DFT results

With r²SCAN, we obtain for tetragonal TaVSi2AsP (space group P4mm, No. 99) a density of states within about 0.4 eV of the Fermi level of 0.238 states/eV per atom and an energy of mixing from TaVSi2As2 and TaVSi2P2 in the P4mm structure of 28.16 meV/atom.

Calculations on an Al-for-B substitution in AlB2-type VB2 (space group P6/mmm, No. 191) (1 in 16) with HSE06 yield a density of states within about 0.4 eV of the Fermi level of 0.290 states/eV per atom.

Calculations on monoclinic Ag2InNiF8 (space group P2/m, No. 10) with MVS yield a density of states within about 0.4 eV of the Fermi level of 0.607 states/eV per atom, a spin polarisation near the Fermi level of -38.25 % and a largest spin moment on one atom of 1.862 μB.

Calculations on a neutral Zr vacancy in Sc2ZrAl6 (space group P6/mmm) (54-atom cell) with HSE06 yield a density of states within about 0.4 eV of the Fermi level of 0.300 states/eV per atom.